Computed values

the aqueous cleavage of the Si-N bond of Si(OSi(OH)3)(OH)2-NHSiH3 (a cluster model of nitride with silica on it) by HF with H3PO4, 3 further explicit waters, etchant at 1 mol/L, its parts already together, associative path / ωB97M-V/C-PCM//B3LYP-D4 (remark: this method missed its lab check; ωB97M-V's Si-N barriers are far below those from measured etch rates) / Gibbs free energy barrier at 25 °C (largest rise from the reactants or any preceding minimum): 26.4 kJ/mol / common logarithm of the transition-state theory (TST) rate per bond per second with 1 molar pre-associated etchant at 25 °C: 8.2
hexagonal Ru (P63/mmc), zinc atoms randomly occupying ruthenium lattice sites, c = 6.2/100 per lattice site / PBEsol / N(EF): 0.82 states/(eV atom)
Janus monolayer of NbOFCl (NbOI2-type) with F facing up and Cl facing down, antipolar stripe order, every second row of cells reversed, lattice of the polar phase / PBEsol (remark: not checked against measurements) / energy change on going from the polar form to this one: -1 meV per 8-atom cell
rutile TiO2 (P42/mnm), Pt on Ti's site, charge +2, spin 1, about C1 symmetry, nucleus: O with 3 Ti at 1.96 to 1.97 Å, 2.76 Å from the atom with the most spin, mean of 3 alike / PBEsol on HSE06 geometries / isotropic hyperfine interaction with the oxygen-17 nucleus: -2.24 MHz / ¹⁷O anisotropic hfi parameter (A∥ − a)/2: -1.38 MHz / quadrupolar coupling constant χ of oxygen-17: 1.09 MHz / Voronoi spin population of the atom: 0.030 electrons
HfZrO4 (Pc), N–Sc complex (NO–ScHf), polar orthorhombic phase, Hf and Zr in alternate (001) planes, charge +3, spin 1/2, on the O site with 2 Hf and 1 Zr at a mean 2.11 Å, about C1 symmetry, nucleus: Sc with 6 O at 1.96 to 2.25 Å and 1 N at 2.29 Å, part of the defect, 2.29 Å from the atom with the most spin / DD-PBE0 on HSE06 geometries / Voronoi spin population of the atom: 0.013 electrons
bixbyite In2O3 (Ia-3), Zr on In's site next to interstitial F, charge +1, spin 1/2, on the In site with 6 O at a mean 2.19 Å, about C1 symmetry, nucleus: In with 6 O at 2.09 to 2.23 Å, 2.13 Å from the atom with the most spin / PBEsol on HSE06 geometries (remark: a lower, rearranged state exists) / indium-115 quadrupole coupling constant eQV_zz/h: 133 MHz / Voronoi spin population of the atom: -0.004 electrons
the second transition state in the aqueous cleavage of the Sc-O bond of ScF2(H2O)-OSc(OH)2(H2O) (a cluster model of Sc2O3) by H3PO4, 3 further explicit waters, etchant at 1 mol/L, a path on which the metal first binds the new group; at this point: H transfer / B3LYP-D4/C-PCM / Sc–O distance to the leaving group: 2.243 angstrom / absolute value of the imaginary frequency: 719 1/cm
wurtzite ZnO (P63mc), Te on O's site, net spin 1 μB at charge +1 and 0 μB at charge 0 / HSE06 / (0/+) charge transition level above the VBM: 0.87 eV / (0/+) charge transition level below the CBM: 1.67 eV
amorphous indium-zinc oxide (1:5 In:Zn), O atom (bonded to 2 In and 2 Zn; 3.12 Å from the defect) at two interstitial H from a split H2 (charge 0; as one H on metal and a hydroxyl; the metals nearest to either H are Zn at 1.7 Å, Zn at 1.7 Å, Zn at 2.3 Å, Zn at 2.4 Å and Zn at 2.6 Å) / HSE06 on r2SCAN geometries (remark: such values missed their lab check; a learned potential made the glass) / ¹⁷O quadrupole coupling constant (C_Q): 2.63 MHz
amorphous InGaZnO4, Zn atom (bonded to 3 O; to 4 O without the defect; 1.82 Å from the defect) at an O vacancy holding one H (charge -1; as H on metal; the missing O was bonded to 1 Ga and 3 Zn; nearest metals Zn at 1.6 Å, Zn at 1.8 Å, Ga at 1.9 Å, Zn at 2.0 Å and In at 3.4 Å) / HSE06 on r2SCAN geometries (remark: such values missed their lab check; a learned potential made the glass; metals trap two of the electrons, and in HSE06 such forms are almost never as stable as charge +1) / ⁶⁷Zn quadrupolar coupling constant C_Q: -16.7 MHz
AlN, O–Zr complex (ON–ZrAl), charge +1, spin 1/2, about Cs symmetry, nucleus: Al with 4 N at 1.87 to 1.90 Å, 3.3 Å from the atom with the most spin / PBEsol on HSE06 geometries (remark: the isotropic part lacks core polarization) / isotropic hyperfine parameter a for ²⁷Al: 22.7 MHz / ²⁷Al anisotropic hyperfine constant b (A∥ = a + 2b): 1.57 MHz
Al(CH3CH(CH2)CH3)Cl* and Cl* formation from Al(CH3CH(CH2)CH3)Cl2* on the RuAl(110) surface terminated by aluminum and ruthenium / harmonic transition-state theory on RPBE//rev-vdW-DF2 / log10(kf/s⁻¹) at 200 °C: 10.0 / log10(kf/s⁻¹) at 300 °C: 10.5 / log10(kf/s⁻¹) at 400 °C: 10.9 / log10 of the site-normalized backward rate constant in s⁻¹ at unit coverages, 300 °C: 11.4 / reactive sticking coefficient at 300 °C (log10): -0.2
hexagonal Ti (P63/mmc), non-close-packed step running along [1-100] on the (0001) surface, unreconstructed monolayer-high steps modeled by a (11-27) vicinal slab with 5.1 Å terraces, mean value for the two steps that alternate, site-averaged over Ti having 11 neighbors within a radius of 3.41 Å / PBEsol / outward displacement from the bulk position normal to the vicinal surface: 0.06 angstrom / average relative bond-length change Δd/d_bulk: -0.4 % / centroid of the occupied d-projected DOS with respect to EF: -1.20 eV
the reaction SiH3CH3* → CH3* + SiH3* on Si-terminated CoSi2(111) precovered with 3.6 CO per nm², 1.12 nm² cell / rev-vdW-DF2 (remark: this method missed its lab check on clean surfaces' barriers) / activation energy (Ea) relative to the adsorbed reactant state: 1.67 eV / ETS − E(separately adsorbed products): 2.15 eV / transition-state energy referenced to the vapor-phase reactant: 1.31 eV / ΔETS relative to the clean surface (gas-phase reference for both): -0.12 eV
a free-standing (001) film of 6 cation layers cut from polar orthorhombic (Pca21) HfO2, polar axis c, 1×2 cell, with 1 × (F⁻ added on the positive face and O replaced by F on the negative face) per 52 Å² cell / LDA on r2SCAN+rVV10 geometries (remark: not checked against measurements) / vacuum level difference between the polar faces (positive minus negative): 0.39 eV
amorphous indium-zinc oxide (1:1 In:Zn), In atom (bonded to 5 O and 1 H; to 6 O without the defect; 1.97 Å from the defect) at an O vacancy holding one H (charge +1; as H on metal; the missing O was bonded to 3 In and 1 Zn; nearest metals Zn at 1.8 Å, In at 2.2 Å, In at 2.3 Å, In at 2.8 Å and In at 2.9 Å) / r2SCAN (remark: such values missed their lab check, which had only other elements; a learned potential made the glass) / QCC C_Q for In-115: 253 MHz / η (EFG): 0.27
Sn_i in amorphous In2O3, EF at midgap / r2SCAN (remark: not checked against measurements; a learned potential made the glass; the cell was lower at charge +3, which isn't counted) / minimum-energy charge state q: 4 e
entrance-channel complex of the protolysis Al(CH3)2Cl(g) + CH3CH(CH3)OH(g) → Al(CH3CH(CH3)O)(CH3)Cl(g) + CH4(g), singlet spin state / PW6B95-D3(BJ)//ωB97X-D3(BJ) (remark: not checked against measurements) / enthalpy minus the summed enthalpies of the isolated reactants, all at 298 K: -101.2 kJ/mol
Si2Cl6 adsorbed on the Si-terminated TaSi2(10-12) surface precovered with 11.8 Si atoms/nm², A = 1.53 nm² / RPBE//rev-vdW-DF2 (remark: the same calculation in rev-vdW-DF2 missed its lab check on clean surfaces) / adsorbate binding energy (negative = attractive): 0.51 eV / adsorption energy difference from the bare surface (positive if weaker): 0.09 eV
missing O atom near the interface of SiO2 with 4H-SiC(1-100), 5.5 Å into the amorphous SiO2 from interface 1, at a site bonded to 2 Si, Fermi level at the VBM of 4H-SiC, against O2 molecules / r2SCAN (remark: one site in one model; not checked against measurements) / E_f (q = +2): 6.03 eV / E_f (q = +1): 6.35 eV / E_f (q = 0): 6.22 eV
intermediate complex in the ligand exchange RhCl(CO)2 + Ga(CH3)3 → Rh(CH3)(CO)2 + Ga(CH3)2Cl in the gas phase, spin singlet, original and newly formed bonds coexisting / ωB97X-D3(BJ) / entropy with respect to the infinitely separated reactants (298 K, 1 bar): -182.7 J/(mol K) / d(Rh–Ga) of the additional bond between the reactants: 2.61 angstrom / Mayer bond order of the additional Rh–Ga bond between the two reactants: 0.23 / sum of Hirshfeld charges on the atoms of the first reactant: 0.02 e
monoclinic As2Se3 (C2/m), Ag substituting for As (AgAs), at the 4i position with 6 Se nearest neighbours at 2.68 Å on average / DD-RSH-CAM / distance between Ag and its nearest neighbor Se in the 0 charge state: 2.62 angstrom / off-center distance of the Ag dopant, charge state 0: 0.06 angstrom / distance between Ag and its nearest neighbor Se in the -1 charge state: 2.60 angstrom / off-center distance of the Ag dopant, charge state -1: 0.05 angstrom / distance between Ag and its nearest neighbor Se in the -2 charge state: 2.63 angstrom / off-center distance of the Ag dopant, charge state -2: 0.50 angstrom
t-Hf0.75Zr0.25O2:Al (P42/nmc) with 6.25% Al on the cation sublattice and 1.56% charge-compensating V_O on the O sublattice, zero external stress, random alloy modelled by one Hf23Zr7Al2O63 SQS / PBEsol (remark: not checked against measurements; the tetragonal cell is distorted, and is tetragonal only on average) / pseudocubic short-axis length: 5.049 angstrom / intermediate edge length of the pseudocubic cell: 5.052 angstrom / long-axis lattice parameter of the pseudocubic cell: 5.161 angstrom
one Mn atom adsorbed on the Ir(111) slab with an applied equibiaxial tensile strain of 3% / transition-state theory on RPBE with r2SCAN+rVV10's prefactor (remark: not checked against measurements) / hop frequency per pathway in the easiest direction at 25 °C: 4.7e+08 s⁻¹ / hop frequency per pathway in the easiest direction at 100 °C: 2.7e+09 s⁻¹ / hop frequency per pathway in the easiest direction at 250 °C: 1.9e+10 s⁻¹ / hop frequency per pathway in the easiest direction at 400 °C: 5.8e+10 s⁻¹
uncovered (111) face of palladium, C atom (bonded to H and 2 C, and to Pd of the surface) of intact adsorbed acetylacetone (enol), adsorption density 0.95 nm⁻² / r2SCAN+rVV10 / C–H bond length: 1.09 angstrom / smallest bonded C–C distance: 1.43 angstrom / max. C-C bond distance: 1.46 angstrom / d(C–Pd_surf): 2.23 angstrom / vertical distance above the highest heavy atom of the adsorbate-free surface: 2.1 angstrom
amorphous Ta40W35Si25 with one Ta atom replaced by Ti, site average / PBEsol on r2SCAN geometries (remark: not checked against measurements; a learned potential made the glass; only 2 sites gave a value) / ΔE_sub, reference: bulk Ti, bulk Ta: -0.46 eV
gas-phase dissociative electron attachment e⁻ + MgCp(NEt2) → MgCp⁻ + NEt2 / r2SCAN-D4//ωB97X-D3(BJ) (remark: not checked against measurements) / thermodynamic threshold (T = 0 K): 2.03 eV
vanadium interstitial in amorphous Ta50Si20N30, relaxation started from the biggest holes in the network, averaged over sites / r2SCAN (remark: not checked against measurements; a learned potential made the glass; an estimate, as the glass settled further at some sites) / E_sol (ref. bulk V): -0.43 eV
complex of one oxygen vacancy and 2 hydrogen atoms near the interface of GeO2 on Ge(001), within non-crystalline GeO2, 0.4 Å from interface no. 1 / r2SCAN (remark: one site in one model; this method missed its lab check) / relaxed O-H bond length, charge 0: 0.982 angstrom / harmonic O–H stretching wavenumber in charge state 0: 3381 1/cm / O-H stretch wavenumber with anharmonic correction, charge 0: 3082 1/cm / harmonic O–²H stretching frequency, charge state 0: 2461 1/cm / anharmonic ν(O-D), q = 0: 2305 1/cm
hydroxylated α-Al2O3(0001), with 15.3 bridging OH per nm², band of the O-H stretch of weakly hydrogen-bonded OH bonded to two Al (one mode per cell) at the reacting site before the step O-MoCl4* + H2O → O-MoCl3(OH)* + HCl (earlier: MoCl5 binds at O-H and loses Cl as HCl), 1.4 nm² cell / PBEsol (remark: not checked against measurements) / infrared band strength per cell for out-of-plane polarisation: 130 km/mol
F-modified Al(110) (4.4 F nm⁻² added to the bare surface), recoil ejection of F from the surface, fluorine at the very top of the slab, attached through 1 F–Al bond, recoiling perpendicularly outward, 0 K, 0.90 nm² cell / RPBE on r2SCAN geometries (remark: the same calculation in r2SCAN missed its lab check on differences between elements' cohesive energies) / frozen-geometry removal energy E_rem of neutral F: 6.77 eV
a-InGaZnO (In:Ga:Zn = 3:1:1), O atom (bonded to 2 In, 1 Ga and 1 Zn; 2.63 Å from the defect) at an O vacancy (charge 0; the missing O was bonded to 2 In, 1 Ga and 1 Zn; nearest metals Ga at 1.4 Å, In at 2.0 Å, In at 2.2 Å, Zn at 2.6 Å and Ga at 3.2 Å) / r2SCAN (remark: such values missed their lab check; a learned potential made the glass; it may ionize in a larger cell) / ¹⁷O quadrupole coupling constant (C_Q): -2.34 MHz / η (EFG): 0.83